DFT results

## NaSi<sub>2</sub> (P4<sub>1</sub>32), (001) surface, 6.4 Å film
hybrid DFT (HSE06) results
electron affinity: 3.78 eV

## CuPt-ordered In<sub>2</sub>PAs (R3m), (11-20) surface, 6.3 Å film
PBE0@PBE results
electron affinity: 4.06 eV

## MgBi2TiO6 (R-3), (11-20) surface, 5.6 Å film
DFT-PBEsol results
electron affinity: 2.20 eV

## B2 muriate of potash, (110) surface, 8.1 Å film
DFT-PBE results
electron affinity: 1.41 eV
expt.: KCl (Fm-3m): electron affinity 0.4 eV

## Cd2ZnSeTe2 (Imm2), (010) surface, 6.6 Å film
DFT (r2SCAN) results
electron affinity: 3.88 eV

## HfO2 (P42/nmc), (100) surface, 7.2 Å film
DFT (r2SCAN) results
electron affinity: 1.94 eV
expt.: HfO2 (phase not stated): electron affinity 2.5 eV

## SnSi2Ge3 (Imm2), (010) surface, 18.2 Å film, hydrogen-capped
HSE06@PBE results
electron affinity: 3.39 eV

## In<sub>2</sub>TeSe (Cm), sheet, 1 layer
rev-vdW-DF2 results
remark: doubtful
electron affinity: 4.55 eV

## WZ indium monophosphide, (11-20) surface, 6.3 Å film
DFT-PBE results
electron affinity: 4.18 eV
expt.: InP (cubic, F-43m): electron affinity 4.4 eV

## disilicon dinitride oxide (Cmc2<sub>1</sub>), (010) surface, 11.0 Å film
DFT (LDA) results
electron affinity: 3.71 eV

## orthorhombic disilver sulfate (Fddd), (001) surface, 6.1 Å film
DFT (LDA) results
electron affinity: 5.08 eV

## Sn<sub>4</sub>S<sub>7</sub>Se (Cm), sheet, 2 layers
PBE+D3(BJ) results
remark: doubtful
electron affinity: 5.32 eV